DFT results

V_O with added H near the a-HfO2/a-InGa3Zn2O8 interface, 0.7 Å into the amorphous InGa3Zn2O8 from interface 2; r2SCAN meta-GGA (remark: one site in one model; shallow levels aren't counted; the passivant doesn't stay bonded at the defect; a nearby site is lower; a lower state of another sort isn't counted; includes a wider rearrangement of the stack; its depth differs with its charge); lowest-formation-energy charge state across the whole amorphous InGa3Zn2O8 band gap 3 e